Relaxed structures from a DFT study of these cases:
- a Si vacancy with added 2 H near the interface of nitrided SiO2 on 4H-SiC(11-20)
- a Si vacancy near the interface of nitrided SiO2 on 4H-SiC(11-20)

They can include metastable forms and reference structures, such as a clean host or a free molecule. Learned potentials proposed many of the starting structures, and made any amorphous part.

A periodic cell (C68H6N12O60Si106, charge +1, net moment 1 μB), relaxed in r2SCAN:
252
Lattice="10.6618 0 0 0 10.0772 0 0.2082 1.0451 27.3764" pbc="T T T"
Si 2.621 0.172 0.587
C 2.711 2.133 0.554
Si 0.935 2.883 0.623
Si 8.002 0.403 0.715
Si 9.935 5.388 0.67
Si 6.181 7.821 0.701
C 6.288 9.694 0.693
Si 6.256 2.857 0.773
N 0.86 4.645 0.842
Si 4.574 5.29 0.768
Si 0.919 7.844 0.759
N 0.991 9.607 0.841
N 7.84 2.153 0.901
N 6.198 4.609 0.89
N 4.609 7.041 0.902
N 9.994 7.139 0.891
C 0.027 2.131 2.124
C 8.919 4.67 2.116
C 7.189 7.175 2.145
C 3.603 9.662 2.121
C 8.947 9.703 2.149
Si 0.06 0.242 2.157
Si 5.36 0.268 2.189
C 5.334 2.15 2.238
Si 3.568 2.747 2.191
Si 8.898 2.78 2.164
C 3.567 4.645 2.212
Si 1.804 5.276 2.189
Si 7.15 5.288 2.187
C 1.858 7.157 2.21
Si 3.629 7.756 2.199
Si 8.963 7.802 2.168
Si 2.704 0.222 3.699
Si 8.054 0.252 3.722
C 2.68 2.121 3.72
C 8.049 2.154 3.743
Si 0.904 2.755 3.708
C 0.919 4.647 3.737
Si 9.806 5.286 3.713
C 9.814 7.187 3.741
Si 0.94 7.797 3.738
Si 6.282 7.802 3.721
C 0.923 9.69 3.73
C 6.271 9.694 3.721
Si 6.257 2.771 3.752
C 6.269 4.664 3.752
Si 4.479 5.277 3.75
C 4.501 7.178 3.761
Si 0.044 0.243 5.266
Si 5.379 0.243 5.26
C 5.367 2.138 5.283
C 10.697 2.136 5.266
Si 3.586 2.754 5.263
Si 8.924 2.765 5.276
C 3.589 4.644 5.284
C 8.923 4.654 5.266
Si 1.811 5.276 5.268
Si 7.149 5.287 5.278
C 1.825 7.173 5.274
C 7.158 7.181 5.269
Si 3.602 7.8 5.28
Si 8.932 7.804 5.271
C 3.599 9.688 5.259
C 8.929 9.692 5.271
C 2.704 2.136 6.816
C 8.033 2.141 6.823
Si 0.926 2.759 6.8
Si 6.257 2.764 6.812
C 0.926 4.647 6.811
C 6.259 4.653 6.821
Si 4.482 5.278 6.814
Si 9.814 5.283 6.802
C 4.487 7.175 6.829
C 9.817 7.178 6.814
Si 0.933 7.8 6.795
Si 6.262 7.803 6.8
C 0.932 9.688 6.816
C 6.261 9.691 6.806
Si 2.708 10.319 6.801
Si 8.038 10.324 6.805
C 10.699 2.135 8.348
C 8.922 4.65 8.35
Si 1.817 5.278 8.335
Si 7.149 5.286 8.348
C 1.823 7.173 8.329
C 7.144 7.18 8.341
Si 8.918 7.801 8.337
Si 5.377 10.324 8.336
Si 10.702 10.323 8.349
C 5.37 2.14 8.354
Si 3.595 2.762 8.352
Si 8.923 2.761 8.355
C 3.595 4.652 8.36
Si 3.598 7.8 8.357
C 3.598 9.689 8.356
C 8.927 9.691 8.354
Si 0.908 7.8 9.826
C 2.701 2.133 9.906
C 8.037 2.14 9.913
Si 0.921 2.75 9.881
Si 6.26 2.772 9.881
C 0.921 4.637 9.873
C 6.268 4.655 9.898
Si 4.492 5.277 9.891
Si 9.807 5.277 9.881
C 4.496 7.177 9.932
C 9.808 7.174 9.871
Si 6.275 7.81 9.879
C 0.932 9.687 9.904
C 6.267 9.695 9.878
Si 2.707 10.32 9.888
Si 8.047 10.323 9.894
C 1.786 7.172 11.326
C 10.707 2.127 11.435
C 5.371 2.179 11.426
Si 3.581 2.762 11.441
C 3.603 4.645 11.424
C 8.926 4.644 11.446
Si 1.817 5.258 11.381
Si 7.149 5.292 11.433
C 7.204 7.168 11.374
Si 3.535 7.819 11.404
Si 8.966 7.807 11.418
C 8.943 9.695 11.446
Si 5.382 10.343 11.389
Si 8.922 2.753 11.455
C 3.599 9.699 11.455
Si 10.717 10.312 11.456
H 6.702 7.549 12.27
Si 0.999 7.806 12.865
C 6.29 9.958 12.942
C 2.678 2.138 13.042
Si 0.901 2.711 12.994
Si 6.252 2.798 12.988
C 0.945 4.62 12.951
C 6.26 4.727 13.031
Si 4.433 5.236 13.004
Si 9.854 5.281 12.951
C 9.906 7.17 12.966
Si 2.713 10.346 12.997
Si 8.1 10.305 13.015
C 8.034 2.16 13.053
C 3.92 7.054 13.126
C 0.97 9.67 13.079
N 2.332 7.03 13.968
N 10.6 2.011 14.325
N 5.255 2.19 14.313
N 3.514 4.556 14.332
Si 1.948 5.292 14.354
N 9.037 9.597 14.364
Si 5.375 10.525 14.415
Si 3.648 2.833 14.499
Si 7.272 5.373 14.515
N 7.464 7.104 14.538
Si 9.027 7.84 14.483
C 3.658 9.784 14.529
Si 9.023 2.783 14.55
C 9.046 4.691 14.562
Si 10.626 10.341 14.577
Si 3.686 7.977 14.659
H 6.706 7.662 14.908
H 3.158 10.188 15.419
O 6.312 9.992 15.611
O 1.023 5.262 15.69
O 9.877 7.179 15.739
H 8.446 2.287 15.818
O 6.447 4.87 15.811
Si 10.067 5.55 15.916
O 3.144 2.491 16.022
O 4.208 7.406 16.051
O 0.492 9.893 16.077
O 4.17 4.672 17.142
Si 5.759 5.014 17.249
Si 6.457 10.009 17.201
Si 3.354 3.305 17.435
O 9.634 5.08 17.395
Si 4.721 7.6 17.593
O 7.868 9.368 17.57
O 6.451 1.436 17.715
Si 0.582 9.946 17.722
O 5.908 6.53 17.783
O 5.253 9.106 17.783
O 0.461 1.417 18.13
O 1.92 3.578 18.09
O 2.004 9.358 18.226
O 6.431 3.982 18.276
O 4.248 2.474 18.506
O 3.519 7.317 18.616
O 10.135 9.126 18.586
Si 5.857 2.539 18.717
Si 0.978 2.646 19.028
Si 9.92 5.017 18.994
Si 8.578 9.266 19.02
O 0.477 6.032 19.343
O 10.341 3.517 19.426
Si 2.756 8.518 19.402
O 7.906 7.994 19.751
O 8.64 5.476 19.879
O 8.294 10.558 19.961
O 3.902 9.402 20.102
O 6.328 2.278 20.214
O 1.856 2.145 20.28
O 1.77 7.935 20.538
Si 0.665 6.787 20.773
Si 8.432 6.842 20.752
Si 7.233 1.176 20.984
O 9.89 7.391 21.228
Si 4.565 9.808 21.519
O 6.161 10.129 21.475
Si 2.368 1.843 21.773
O 3.783 1.083 21.912
O 1.047 5.718 21.927
O 7.444 6.608 21.996
O 8.076 1.956 22.122
O 1.19 0.964 22.466
O 4.293 8.586 22.538
O 2.615 3.196 22.627
O 9.685 4.122 22.642
O 7.003 4.21 22.925
Si 8.332 3.279 23.039
Si 0.179 5.157 23.183
Si 6.83 5.788 23.274
O 5.296 6.301 23.538
Si 4.934 7.875 23.84
O 10.173 6.378 23.972
O 6.387 8.528 24.046
Si 1.021 10.836 24.064
Si 2.301 3.396 24.203
O 1.186 4.545 24.277
O 10.13 10.719 24.423
O 1.906 9.578 24.516
O 8.588 2.792 24.569
O 7.684 5.987 24.645
O 1.646 2.052 24.816
O 8.877 8.266 25.048
O 7.552 10.529 25.001
O 3.598 3.745 25.081
Si 9.085 6.666 25.109
O 4.004 8.213 25.134
Si 8.892 1.332 25.185
Si 7.421 8.94 25.189
Si 2.845 9.165 25.764
Si 4.035 3.995 26.612
O 9.515 6.122 26.573
O 6.889 8.404 26.613
O 3.385 10.486 26.609
O 9.162 1.312 26.773
O 5.587 3.475 26.823
H 0.395 3.613 26.77
O 4.1 5.623 26.837
O 1.877 8.364 26.787
H 5.957 11.085 27.179

A periodic cell (C68H6N12O60Si106, charge +2), relaxed in r2SCAN:
252
Lattice="10.6618 0 0 0 10.0772 0 0.2082 1.0451 27.3764" pbc="T T T"
Si 2.625 0.167 0.575
C 2.716 2.127 0.55
Si 0.939 2.876 0.617
Si 8.007 0.398 0.706
Si 9.936 5.383 0.661
Si 6.184 7.816 0.692
C 6.291 9.689 0.689
Si 6.26 2.852 0.765
N 0.861 4.638 0.843
Si 4.577 5.286 0.76
Si 0.923 7.837 0.75
N 0.997 9.6 0.844
N 7.843 2.147 0.901
N 6.2 4.604 0.89
N 4.613 7.036 0.903
N 9.998 7.132 0.891
C 0.032 2.124 2.122
C 8.923 4.665 2.115
C 7.19 7.17 2.144
C 3.606 9.656 2.12
C 8.949 9.697 2.147
Si 0.063 0.237 2.151
Si 5.364 0.264 2.18
C 5.338 2.145 2.235
Si 3.57 2.743 2.184
Si 8.9 2.776 2.159
C 3.572 4.64 2.21
Si 1.806 5.271 2.184
Si 7.153 5.285 2.181
C 1.86 7.151 2.21
Si 3.632 7.752 2.192
Si 8.967 7.797 2.163
Si 2.707 0.218 3.692
Si 8.057 0.247 3.716
C 2.683 2.116 3.718
C 8.052 2.148 3.741
Si 0.905 2.75 3.705
Si 6.258 2.767 3.748
C 0.922 4.641 3.737
Si 4.479 5.273 3.746
Si 9.807 5.281 3.708
C 9.815 7.181 3.741
Si 0.943 7.791 3.734
Si 6.285 7.797 3.715
C 0.926 9.683 3.731
C 6.272 9.688 3.72
C 6.272 4.659 3.752
C 4.502 7.173 3.761
Si 0.046 0.239 5.263
Si 5.38 0.239 5.254
C 5.369 2.133 5.282
C 10.699 2.131 5.266
Si 3.586 2.75 5.26
Si 8.925 2.761 5.274
C 3.591 4.639 5.284
C 8.925 4.649 5.265
Si 1.812 5.271 5.265
Si 7.149 5.282 5.276
C 1.825 7.167 5.274
C 7.158 7.176 5.27
Si 3.604 7.795 5.277
Si 8.933 7.8 5.269
C 3.6 9.684 5.259
C 8.931 9.687 5.27
C 2.704 2.132 6.816
C 8.034 2.136 6.822
Si 0.926 2.756 6.799
Si 6.257 2.761 6.81
C 0.927 4.643 6.811
C 6.259 4.649 6.821
Si 4.482 5.275 6.813
Si 9.815 5.28 6.8
C 4.487 7.171 6.83
C 9.818 7.174 6.815
Si 0.934 7.796 6.795
Si 6.261 7.798 6.797
C 0.933 9.684 6.817
C 6.263 9.685 6.806
Si 2.708 10.316 6.798
Si 8.04 10.321 6.802
C 10.699 2.132 8.348
Si 1.816 5.275 8.335
Si 7.149 5.282 8.346
C 1.823 7.17 8.33
C 7.144 7.176 8.344
Si 8.918 7.797 8.338
Si 5.376 10.322 8.331
Si 10.705 10.32 8.348
C 5.37 2.137 8.353
Si 3.594 2.76 8.351
Si 8.924 2.758 8.351
C 3.595 4.649 8.36
C 8.921 4.646 8.35
Si 3.598 7.797 8.356
C 3.599 9.686 8.356
C 8.93 9.687 8.355
Si 0.909 7.797 9.827
C 2.7 2.131 9.907
C 8.036 2.139 9.91
Si 0.92 2.748 9.882
Si 6.262 2.769 9.875
C 0.92 4.635 9.875
C 6.265 4.656 9.901
Si 4.489 5.274 9.892
Si 9.807 5.272 9.881
C 4.495 7.175 9.933
C 9.808 7.169 9.874
Si 6.272 7.806 9.88
C 0.936 9.684 9.906
C 6.269 9.695 9.876
Si 2.707 10.32 9.886
Si 8.05 10.321 9.893
C 1.784 7.171 11.329
C 10.707 2.126 11.438
C 5.371 2.195 11.431
Si 8.923 2.748 11.45
Si 3.569 2.761 11.446
C 3.603 4.644 11.426
Si 1.814 5.256 11.385
Si 7.146 5.291 11.439
C 7.203 7.173 11.377
Si 3.534 7.815 11.406
Si 8.969 7.802 11.424
C 8.95 9.692 11.444
Si 5.378 10.342 11.377
C 8.922 4.641 11.452
C 3.6 9.699 11.458
Si 10.726 10.311 11.458
H 6.699 7.544 12.279
Si 1 7.805 12.872
C 6.305 10.044 12.93
C 2.677 2.139 13.047
Si 0.899 2.713 13.001
Si 6.247 2.809 12.998
C 0.944 4.62 12.955
C 6.259 4.732 13.035
Si 4.431 5.238 13.01
Si 9.853 5.277 12.96
C 9.904 7.167 12.971
Si 2.716 10.347 13.005
Si 8.125 10.294 13.018
C 8.025 2.163 13.056
C 3.916 7.055 13.125
C 0.973 9.67 13.081
N 2.333 7.034 13.97
N 10.597 2.01 14.327
N 5.253 2.204 14.321
N 3.511 4.561 14.334
Si 1.946 5.296 14.362
N 9.044 9.595 14.364
Si 5.378 10.543 14.434
Si 3.639 2.841 14.512
Si 7.27 5.375 14.526
N 7.456 7.112 14.537
Si 9.027 7.835 14.492
C 3.669 9.785 14.528
Si 9.024 2.779 14.572
C 9.043 4.687 14.566
Si 10.634 10.339 14.588
Si 3.695 7.974 14.663
H 6.734 7.639 15.013
H 3.172 10.187 15.423
O 6.332 9.998 15.604
O 1.021 5.263 15.693
O 9.875 7.176 15.744
H 8.441 2.275 15.831
O 6.444 4.875 15.816
Si 10.066 5.548 15.932
O 3.139 2.49 16.027
O 4.228 7.397 16.042
O 0.501 9.887 16.077
O 4.17 4.668 17.142
Si 6.464 10.009 17.203
Si 5.757 5.012 17.261
Si 3.352 3.304 17.447
O 9.628 5.071 17.4
Si 4.722 7.598 17.595
O 7.871 9.362 17.568
O 6.451 1.439 17.706
Si 0.586 9.945 17.73
O 5.91 6.53 17.787
O 5.25 9.108 17.764
O 0.453 1.42 18.117
O 1.916 3.576 18.093
O 2.011 9.367 18.23
O 6.432 3.978 18.279
O 4.251 2.47 18.508
O 3.509 7.315 18.599
O 10.137 9.119 18.581
Si 5.86 2.535 18.722
Si 0.973 2.64 19.029
Si 9.917 5.011 19.004
Si 8.582 9.258 19.023
O 0.474 6.027 19.342
O 10.337 3.51 19.43
Si 2.758 8.514 19.403
O 7.908 7.987 19.748
O 8.636 5.47 19.884
O 8.297 10.553 19.957
O 3.919 9.381 20.098
O 6.333 2.267 20.215
O 1.854 2.128 20.272
O 1.77 7.931 20.534
Si 0.666 6.783 20.772
Si 8.432 6.838 20.756
Si 7.238 1.166 20.987
O 9.891 7.386 21.228
Si 4.572 9.797 21.517
O 6.168 10.118 21.477
Si 2.371 1.83 21.766
O 3.786 1.072 21.899
O 1.051 5.711 21.923
O 7.445 6.605 22
O 8.082 1.946 22.124
O 1.194 0.952 22.462
O 4.294 8.58 22.541
O 2.617 3.184 22.619
O 9.691 4.112 22.639
O 7.008 4.202 22.923
Si 8.337 3.271 23.037
Si 0.184 5.148 23.178
Si 6.832 5.779 23.273
O 5.298 6.291 23.54
Si 4.938 7.865 23.837
O 10.179 6.367 23.971
O 6.391 8.521 24.045
Si 1.025 10.826 24.058
Si 2.304 3.385 24.193
O 1.191 4.535 24.275
O 10.135 10.707 24.423
O 1.908 9.567 24.515
O 8.594 2.785 24.569
O 7.684 5.979 24.646
O 1.652 2.041 24.813
O 7.557 10.521 25.011
O 3.601 3.734 25.075
Si 9.087 6.656 25.102
O 4.012 8.203 25.138
O 8.883 8.256 25.05
Si 8.898 1.324 25.18
Si 7.427 8.931 25.184
Si 2.85 9.155 25.756
Si 4.04 3.989 26.599
O 9.515 6.113 26.572
O 6.895 8.393 26.612
O 3.389 10.476 26.608
O 9.173 1.308 26.772
O 5.59 3.469 26.82
H 0.397 3.604 26.766
O 4.101 5.617 26.835
O 1.885 8.355 26.788
H 5.964 11.079 27.171

A periodic cell (C68H6N12O60Si106, net moment 2 μB), relaxed in r2SCAN:
252
Lattice="10.6618 0 0 0 10.0772 0 0.2082 1.0451 27.3764" pbc="T T T"
Si 2.633 0.174 0.594
C 2.722 2.136 0.557
Si 0.946 2.886 0.632
Si 8.013 0.406 0.723
Si 9.948 5.391 0.678
Si 6.195 7.822 0.707
C 6.3 9.695 0.697
Si 6.266 2.859 0.778
N 0.873 4.649 0.848
Si 4.585 5.292 0.773
Si 0.932 7.846 0.768
N 1.002 9.61 0.846
N 7.851 2.157 0.904
N 6.21 4.612 0.893
N 4.62 7.044 0.902
N 10.006 7.142 0.895
C 0.039 2.134 2.128
C 8.931 4.673 2.12
C 7.202 7.178 2.148
C 3.616 9.665 2.124
Si 0.072 0.245 2.166
Si 5.373 0.27 2.195
C 5.345 2.153 2.24
Si 3.58 2.751 2.198
Si 8.909 2.783 2.172
C 3.58 4.648 2.215
Si 1.816 5.279 2.199
Si 7.162 5.29 2.194
C 1.871 7.16 2.217
Si 3.642 7.759 2.204
Si 8.976 7.805 2.177
C 8.959 9.707 2.153
Si 2.716 0.225 3.706
Si 8.067 0.255 3.731
C 2.691 2.124 3.722
C 8.061 2.157 3.747
Si 0.916 2.758 3.718
C 0.932 4.651 3.744
Si 9.819 5.289 3.723
C 9.827 7.191 3.746
Si 6.295 7.805 3.728
C 0.935 9.693 3.736
C 6.283 9.698 3.724
Si 6.269 2.774 3.759
C 6.282 4.667 3.755
Si 4.492 5.281 3.758
C 4.514 7.182 3.761
Si 0.954 7.8 3.751
Si 0.057 0.246 5.279
Si 5.391 0.247 5.267
C 0.047 2.14 5.272
C 5.379 2.142 5.285
Si 3.597 2.758 5.271
Si 8.936 2.768 5.287
C 3.601 4.648 5.286
C 8.937 4.658 5.271
Si 1.823 5.28 5.281
Si 7.161 5.29 5.287
C 1.837 7.177 5.284
C 7.172 7.184 5.27
Si 3.616 7.804 5.285
Si 8.947 7.807 5.283
C 3.611 9.693 5.259
C 8.942 9.696 5.275
C 2.714 2.14 6.816
C 8.046 2.145 6.827
Si 0.938 2.764 6.814
Si 6.268 2.769 6.82
C 0.939 4.652 6.82
C 6.273 4.657 6.824
Si 4.495 5.284 6.822
Si 9.827 5.287 6.816
C 4.5 7.18 6.822
C 9.832 7.182 6.819
Si 0.947 7.804 6.817
Si 6.275 7.808 6.804
C 0.944 9.693 6.823
C 6.274 9.695 6.807
Si 2.719 10.324 6.809
Si 8.052 10.327 6.817
C 1.839 7.179 8.347
C 7.165 7.185 8.336
Si 5.386 10.328 8.343
C 5.379 2.143 8.351
C 10.712 2.14 8.355
Si 3.604 2.767 8.359
Si 8.935 2.765 8.368
C 3.607 4.655 8.358
C 8.937 4.655 8.358
Si 1.83 5.284 8.355
Si 7.162 5.29 8.36
Si 3.613 7.806 8.357
Si 8.942 7.804 8.356
C 3.608 9.695 8.352
C 8.941 9.693 8.359
Si 10.717 10.324 8.367
C 2.712 2.141 9.905
C 8.044 2.14 9.912
Si 0.933 2.76 9.898
Si 6.266 2.772 9.886
C 0.94 4.648 9.892
C 6.273 4.652 9.893
Si 4.501 5.285 9.895
Si 9.824 5.28 9.9
C 4.505 7.184 9.898
C 9.845 7.178 9.884
Si 0.953 7.803 9.88
Si 6.272 7.819 9.88
C 0.946 9.691 9.916
C 6.274 9.702 9.878
Si 2.72 10.325 9.9
Si 8.055 10.323 9.902
C 7.289 7.11 11.25
C 10.713 2.131 11.439
C 5.38 2.174 11.419
Si 3.592 2.775 11.447
C 8.937 4.633 11.448
C 3.619 4.656 11.426
Si 1.838 5.275 11.421
Si 7.161 5.275 11.438
C 1.835 7.184 11.402
Si 3.62 7.817 11.43
Si 8.985 7.814 11.44
C 3.61 9.711 11.445
C 8.944 9.7 11.449
Si 5.39 10.358 11.398
Si 8.929 2.747 11.464
Si 10.723 10.314 11.474
C 6.278 9.815 12.938
C 8.029 2.138 13.047
C 2.676 2.151 13.035
Si 0.902 2.728 13.005
Si 6.256 2.787 12.982
C 0.943 4.633 12.971
C 6.279 4.689 13.024
Si 4.48 5.285 12.993
Si 9.853 5.282 12.958
C 4.342 7.123 13.005
C 9.892 7.17 12.965
Si 1.001 7.792 12.97
H 6.193 8.721 12.992
Si 2.709 10.346 12.997
Si 8.077 10.303 13.019
C 0.957 9.68 13.076
N 10.591 2.01 14.322
N 5.234 2.171 14.277
N 3.504 4.619 14.316
N 2.014 7.111 14.255
Si 1.904 5.362 14.407
N 9.025 9.583 14.363
Si 5.34 10.494 14.38
Si 9.011 2.771 14.54
Si 3.644 2.878 14.474
Si 7.264 5.353 14.501
N 7.448 7.082 14.509
Si 9.013 7.82 14.481
Si 3.586 7.856 14.504
C 3.646 9.715 14.487
C 9.027 4.672 14.556
Si 10.614 10.339 14.565
H 6.652 7.627 14.807
H 3.131 10.081 15.386
O 6.323 10.053 15.583
O 0.967 5.105 15.734
O 9.84 7.133 15.743
H 8.435 2.273 15.808
O 6.434 4.852 15.802
Si 10.04 5.504 15.92
O 4.224 7.352 15.913
O 3.139 2.516 15.999
O 0.464 9.906 16.08
O 4.144 4.678 17.145
Si 5.733 5.022 17.23
Si 6.407 10.008 17.169
Si 3.328 3.311 17.417
O 9.561 5.063 17.405
Si 4.66 7.589 17.452
O 7.799 9.341 17.577
O 6.418 1.416 17.746
O 5.86 6.545 17.748
O 5.17 9.105 17.677
Si 0.545 9.962 17.714
O 0.394 1.43 18.136
O 1.897 3.568 18.091
O 6.399 3.989 18.27
O 1.97 9.421 18.26
O 4.217 2.481 18.501
O 3.443 7.323 18.478
O 10.095 9.129 18.569
Si 5.825 2.547 18.711
Si 0.943 2.65 19.021
Si 9.881 5.016 18.987
Si 8.541 9.27 19.006
O 0.444 6.033 19.32
Si 2.752 8.501 19.346
O 10.318 3.527 19.445
O 7.893 8.009 19.78
O 8.621 5.482 19.903
O 8.272 10.572 19.943
O 3.942 9.315 20.071
O 6.298 2.295 20.217
O 1.816 2.145 20.28
O 1.788 7.905 20.503
Si 0.663 6.781 20.744
Si 8.433 6.855 20.764
Si 7.211 1.185 20.964
O 9.9 7.396 21.228
Si 4.564 9.774 21.484
O 6.153 10.128 21.465
Si 2.356 1.826 21.754
O 3.755 1.039 21.851
O 1.042 5.707 21.902
O 7.462 6.622 22.024
O 8.059 1.956 22.113
O 1.182 0.961 22.473
O 4.299 8.578 22.54
O 2.645 3.164 22.625
O 9.687 4.11 22.636
O 7.007 4.214 22.93
Si 8.33 3.272 23.029
Si 0.183 5.149 23.162
Si 6.841 5.791 23.286
O 5.304 6.3 23.552
Si 4.941 7.876 23.842
O 10.178 6.362 23.968
O 6.394 8.528 24.053
Si 1.027 10.836 24.07
Si 2.316 3.388 24.194
O 1.202 4.538 24.248
O 10.138 10.714 24.436
O 1.915 9.58 24.522
O 8.59 2.785 24.56
O 7.691 5.98 24.662
O 1.652 2.053 24.82
O 8.887 8.258 25.043
O 7.562 10.523 25.007
O 3.604 3.745 25.084
Si 9.097 6.658 25.111
O 4.012 8.216 25.138
Si 8.897 1.332 25.189
Si 7.432 8.934 25.193
Si 2.855 9.169 25.771
Si 4.044 3.997 26.615
O 9.535 6.124 26.576
O 6.907 8.402 26.619
O 3.395 10.491 26.611
O 9.169 1.32 26.776
O 5.597 3.479 26.825
H 0.41 3.62 26.774
O 4.112 5.626 26.839
O 1.888 8.368 26.794
H 5.97 11.087 27.182
